InTi$_5$ in P$\bar{6}$2m, #189, (0001)-plane biaxial strain: +1%, cell clamped out of plane by r2SCAN => density of electronic states g(E) within roughly 0.2 eV on either side of the Fermi level 0.833 states/eV per atom, elastic strain energy 3.028 meV atom⁻¹, average of the two in-plane principal stresses (tension taken as positive) 2.657 GPa
δ-Al$_3$Ni$_2$ in P$\bar{3}$m1, #164, +0.75% shear, axes [0001] and [11$\bar{2}$0] by AM05 => density of electronic states g(E) within roughly 0.2 eV on either side of the Fermi level 0.265 states/eV per atom
NiRuSc$_2$ in Fm$\bar{3}$m, #225 by PBEsol => density of electronic states g(E) within roughly 0.2 eV on either side of the Fermi level 0.431 states/eV per atom, mean carrier speed at the Fermi energy 4.358 10⁵ m/s, polycrystalline shear modulus in the Voigt-Reuss-Hill approximation 60.18 GPa, VRH-averaged elastic modulus E 157.9 GPa, elastic modulus C$_{11}$ 216.8 GPa, elastic modulus C$_{12}$ 101.6 GPa
W6GeSi2 in P-62m by HSEsol => density of electronic states g(E) within roughly 0.2 eV on either side of the Fermi level 0.354 states/eV per atom
PbSiSnSr$_2$ in Pm, #6 by PBEsol+D3 => density of electronic states g(E) within roughly 0.2 eV on either side of the Fermi level 0.407 states/eV per atom
BGaNSb in P3m1, #156, +1.2% (0001) biaxial strain by HSE06 => density of electronic states g(E) within roughly 0.2 eV on either side of the Fermi level 0.092 states/eV per atom
ordered Zr$_{0.5}$Ti$_{0.5}$Se$_2$ in P2/m, #10, -3% (100) biaxial strain by MVS => density of electronic states g(E) within roughly 0.2 eV on either side of the Fermi level 0.130 states/eV per atom
Sr2PtRh3 in R-3m by WC => density of electronic states g(E) within roughly 0.2 eV on either side of the Fermi level 0.932 states/eV per atom